Computed values

- Nb₅Te₂ [I4/mmm, tetragonal]: rVV10 c33 75.43 GPa, c44 8.67 GPa, VRH Poisson's ratio 0.352
- Mg₂GeTe₄ [I4̄2m, tetragonal], same cell size and shape as Mg₂SiTe₄: DFT (PBEsol) c33 22.62 GPa, c44 13.97 GPa, VRH Poisson's ratio 0.353, isotropic aggregate VP 2.711 km s⁻¹, aggregate shear-wave velocity VS 1.292 km s⁻¹, Debye temperature from elastic constants 134.2 K
- SrMoO4 [I41/amd]: DFT (PBEsol) c33 149.8 GPa, c44 21.10 GPa, VRH Poisson's ratio 0.350, isotropic aggregate VP 4.805 km s⁻¹, aggregate shear-wave velocity VS 2.307 km s⁻¹, Debye temperature from elastic constants 302.8 K [observed: SrMoO4 (I41/a): Poisson's ratio 0.278 (298 K, Hill average from single-crystal elastic constants, ultrasonic pulse), longitudinal speed of sound 5.106 km/s (298 K, Hill average from single-crystal elastic constants, ultrasonic pulse), transverse speed of sound 2.712 km/s (Hill average from single-crystal elastic constants, ultrasonic pulse); SrMoO4 (scheelite, I41/a): Debye temperature 252 K (from elastic constants)]
- IrBO₃ [R3̄c, rhombohedral]: DFT (PBEsol) c33 234.0 GPa, c44 135.3 GPa, VRH Poisson's ratio 0.314, isotropic aggregate VP 6.538 km s⁻¹, aggregate shear-wave velocity VS 3.405 km s⁻¹, Debye temperature from elastic constants 542.8 K
- CaMg₆La [P6̄m2, hexagonal]: PBEsol+U c33 72.21 GPa, c44 12.35 GPa, VRH Poisson's ratio 0.401
- Hf₂V₂C₃N [R3̄m, rhombohedral]: HSE06 hybrid DFT c33 545.8 GPa, c44 216.8 GPa, VRH Poisson's ratio 0.210, isotropic aggregate VP 7.430 km s⁻¹, aggregate shear-wave velocity VS 4.502 km s⁻¹, Debye temperature from elastic constants 678.8 K
- Ca₂SeF₂ [P3̄m1, trigonal]: DFT (PBEsol) c33 127.4 GPa, c44 45.33 GPa, VRH Poisson's ratio 0.261, isotropic aggregate VP 5.622 km s⁻¹, aggregate shear-wave velocity VS 3.197 km s⁻¹, Debye temperature from elastic constants 403.2 K
- Lu₂BiO₂ [I4/mmm, tetragonal]: DFT (PBEsol) c33 123.7 GPa, c44 24.43 GPa, VRH Poisson's ratio 0.293, isotropic aggregate VP 3.508 km s⁻¹, aggregate shear-wave velocity VS 1.897 km s⁻¹, Debye temperature from elastic constants 237.9 K
- Ti₂TaNbCu₂Al₁₀ [I4/mmm, tetragonal]: r2SCAN meta-GGA c33 202.0 GPa, c44 82.02 GPa, VRH Poisson's ratio 0.238, isotropic aggregate VP 6.597 km s⁻¹, aggregate shear-wave velocity VS 3.868 km s⁻¹, Debye temperature from elastic constants 512.4 K
- Ti₄InGaC₂ [R3̄m, rhombohedral]: DFT (PBEsol) c33 265.9 GPa, c44 83.62 GPa, VRH Poisson's ratio 0.218, isotropic aggregate VP 6.799 km s⁻¹, aggregate shear-wave velocity VS 4.083 km s⁻¹, Debye temperature from elastic constants 557.9 K
- La₂ZrO₂ [I4/mmm, tetragonal]: HSE06 hybrid DFT c33 57.35 GPa, c44 14.85 GPa, VRH Poisson's ratio 0.284, isotropic aggregate VP 3.876 km s⁻¹, aggregate shear-wave velocity VS 2.130 km s⁻¹, Debye temperature from elastic constants 237.9 K
- SrTiH₄ [R3̄m, rhombohedral]: vdW-DF-cx c33 178.3 GPa, c44 48.50 GPa, VRH Poisson's ratio 0.287, isotropic aggregate VP 5.767 km s⁻¹, aggregate shear-wave velocity VS 3.149 km s⁻¹, Debye temperature from elastic constants 477.9 K
- Nb4Au3 [P6/mmm]: DFT (PBEsol) c33 362.4 GPa, c44 79.13 GPa, VRH Poisson's ratio 0.336, isotropic aggregate VP 4.788 km s⁻¹, aggregate shear-wave velocity VS 2.382 km s⁻¹, Debye temperature from elastic constants 306.9 K
- InTlCl6 [R-3]: SOGGA11 c33 43.48 GPa, c44 12.36 GPa, VRH Poisson's ratio 0.317, isotropic aggregate VP 3.080 km s⁻¹, aggregate shear-wave velocity VS 1.594 km s⁻¹, Debye temperature from elastic constants 169.7 K
- RhPt5Cu4 [P4/mmm]: DFT (PBEsol) c33 268.6 GPa, c44 102.7 GPa, VRH Poisson's ratio 0.352, isotropic aggregate VP 4.562 km s⁻¹, aggregate shear-wave velocity VS 2.178 km s⁻¹, Debye temperature from elastic constants 306.6 K
- zirconium diselenide [R3̄m, rhombohedral], same cell size and shape as SnSe₂: vdW-DF2 c33 23.01 GPa, c44 3.52 GPa, VRH Poisson's ratio 0.257
- Nb₄MnCrB₄ [P4/m, tetragonal]: r2SCAN meta-GGA c33 499.8 GPa, c44 232.0 GPa, VRH Poisson's ratio 0.204, isotropic aggregate VP 8.430 km s⁻¹, aggregate shear-wave velocity VS 5.141 km s⁻¹, Debye temperature from elastic constants 753.0 K
- ordered Ta₀.₄Nb₀.₆ [I4/mmm, tetragonal], same cell size and shape as Ta₂Mo₃: HSE06 hybrid DFT c33 383.4 GPa, c44 51.03 GPa, VRH Poisson's ratio 0.393, isotropic aggregate VP 5.174 km s⁻¹, aggregate shear-wave velocity VS 2.172 km s⁻¹, Debye temperature from elastic constants 288.4 K [observed: unstrained Ta0.4Nb0.6 (alloy, Im-3m): Debye temperature 260 K]
- Cs5CuO2Te [P4/mmm]: r2SCAN meta-GGA c33 34.34 GPa, c44 4.83 GPa, VRH Poisson's ratio 0.336, isotropic aggregate VP 2.605 km s⁻¹, aggregate shear-wave velocity VS 1.294 km s⁻¹, Debye temperature from elastic constants 128.6 K
- AgIrS2 [P-3m1]: DFT (PBEsol) c33 146.3 GPa, c44 1.33 GPa, VRH Poisson's ratio 0.443
- KHgTlCl6 [P312]: HSE06 hybrid DFT c33 13.56 GPa, c44 5.28 GPa, VRH Poisson's ratio 0.398, isotropic aggregate VP 2.254 km s⁻¹, aggregate shear-wave velocity VS 0.926 km s⁻¹, Debye temperature from elastic constants 98.95 K
- SrCu₂GeSb₂ [P3̄m1, trigonal], same cell size and shape as SrCu₂SnSb₂: r2SCAN meta-GGA c33 45.84 GPa, c44 15.26 GPa, VRH Poisson's ratio 0.327, isotropic aggregate VP 3.351 km s⁻¹, aggregate shear-wave velocity VS 1.698 km s⁻¹, Debye temperature from elastic constants 194.2 K
- Sc3Ag2 [I4/mmm]: r2SCAN meta-GGA c33 76.72 GPa, c44 46.86 GPa, VRH Poisson's ratio 0.388, isotropic aggregate VP 4.183 km s⁻¹, aggregate shear-wave velocity VS 1.791 km s⁻¹, Debye temperature from elastic constants 218.0 K
- Tl₂WF₆ [P3̄m1, trigonal]: DFT (PBEsol) c33 30.91 GPa, c44 9.83 GPa, VRH Poisson's ratio 0.422, isotropic aggregate VP 2.082 km s⁻¹, aggregate shear-wave velocity VS 0.765 km s⁻¹, Debye temperature from elastic constants 101.4 K
- SrHfTeO₆ [P312, trigonal]: r2SCAN meta-GGA c33 99.20 GPa, c44 40.96 GPa, VRH Poisson's ratio 0.295, isotropic aggregate VP 5.132 km s⁻¹, aggregate shear-wave velocity VS 2.769 km s⁻¹, Debye temperature from elastic constants 375.6 K
- magnesium metaborate [I4/m, tetragonal]: r2SCAN meta-GGA c33 464.3 GPa, c44 35.17 GPa, VRH Poisson's ratio 0.135, isotropic aggregate VP 7.416 km s⁻¹, aggregate shear-wave velocity VS 4.817 km s⁻¹, Debye temperature from elastic constants 745.5 K
- BaBiSbO6 [P312]: DFT (PBEsol) c33 90.17 GPa, c44 31.59 GPa, VRH Poisson's ratio 0.315, isotropic aggregate VP 4.556 km s⁻¹, aggregate shear-wave velocity VS 2.366 km s⁻¹, Debye temperature from elastic constants 309.5 K
- Fr₂ZrH₆ [P3̄m1, trigonal]: HSE06 hybrid DFT c33 13.74 GPa, c44 7.23 GPa, VRH Poisson's ratio 0.240, isotropic aggregate VP 2.107 km s⁻¹, aggregate shear-wave velocity VS 1.232 km s⁻¹, Debye temperature from elastic constants 146.0 K
- MgScAlHfO₆ [R3, rhombohedral], same cell size and shape as MgAlGaHfO₆: DFT (PBEsol) c33 296.2 GPa, c44 99.66 GPa, VRH Poisson's ratio 0.312, isotropic aggregate VP 7.705 km s⁻¹, aggregate shear-wave velocity VS 4.027 km s⁻¹, Debye temperature from elastic constants 620.3 K
- SrPdAs [P6̄m2, hexagonal]: SOGGA c33 81.51 GPa, c44 31.21 GPa, VRH Poisson's ratio 0.302, isotropic aggregate VP 4.268 km s⁻¹, aggregate shear-wave velocity VS 2.274 km s⁻¹, Debye temperature from elastic constants 266.5 K
- Mg₂LaBiO₆ [R3, rhombohedral]: r2SCAN meta-GGA c33 162.8 GPa, c44 60.81 GPa, VRH Poisson's ratio 0.268, isotropic aggregate VP 5.545 km s⁻¹, aggregate shear-wave velocity VS 3.121 km s⁻¹, Debye temperature from elastic constants 444.7 K
- W₄AlGeC₂ [P6̄m2, hexagonal]: DFT (PBEsol) c33 376.4 GPa, c44 113.0 GPa, VRH Poisson's ratio 0.312, isotropic aggregate VP 5.149 km s⁻¹, aggregate shear-wave velocity VS 2.693 km s⁻¹, Debye temperature from elastic constants 380.1 K